Q: What does r2SCAN+rVV10 give for Ca4Ru (Ibam)?
A: The interband ε2 (0.5 eV) is 37, the interband ε2 (0.75 eV) is 27, the interband ε2 (1 eV) is 18, the interband ε2 (1.25 eV) is 14, the interband ε2 (1.5 eV) is 12 and the interband ε2 (2 eV) is 9.7.

Q: What does DFT (r2SCAN) give for La2Ir5Ge3 (Ibam)?
A: The interband ε2 (3 eV) is 14 and the interband ε2 (5 eV) is 9.3.

Task: estimate the DFT (r2SCAN) result for Ca2YMg6 (P6/mmm).
Answer: interband ε2 (0.5 eV) 102, interband ε2 (0.75 eV) 47, interband ε2 (1 eV) 25, interband ε2 (1.25 eV) 15, interband ε2 (1.5 eV) 9.9 and interband ε2 (2 eV) 9.2

Task: estimate the DFT (r2SCAN) result for La2AgAu (Pmc21).
Answer: interband ε2 (0.5 eV) 75, interband ε2 (0.75 eV) 56, interband ε2 (1 eV) 43, interband ε2 (1.25 eV) 34, interband ε2 (1.5 eV) 23 and interband ε2 (2 eV) 13

Task: estimate the DFT (r2SCAN) result for TiTaNi4 (P4/mmm).
Answer: interband ε2 (0.5 eV) 39, interband ε2 (0.75 eV) 21, interband ε2 (1 eV) 12, interband ε2 (1.25 eV) 15, interband ε2 (1.5 eV) 15 and interband ε2 (2 eV) 16

Q: What does DFT (r2SCAN) give for Ti2Cu2Zn (I4/mmm)?
A: The interband ε2 (0.5 eV) is 19, the interband ε2 (0.75 eV) is 20, the interband ε2 (1 eV) is 41, the interband ε2 (1.25 eV) is 45, the interband ε2 (1.5 eV) is 33 and the interband ε2 (2 eV) is 26.

Task: estimate the DFT (r2SCAN) result for Pd8Sn2Sb (Immm).
Answer: interband ε2 (0.5 eV) 78, interband ε2 (0.75 eV) 53, interband ε2 (1 eV) 42, interband ε2 (1.25 eV) 27, interband ε2 (1.5 eV) 20 and interband ε2 (2 eV) 17

Task: estimate the DFT (r2SCAN) result for LaNiRh2B (P4/mmm).
Answer: interband ε2 (0.5 eV) 4.7, interband ε2 (0.75 eV) 15, interband ε2 (1 eV) 20, interband ε2 (1.25 eV) 21, interband ε2 (1.5 eV) 26 and interband ε2 (2 eV) 29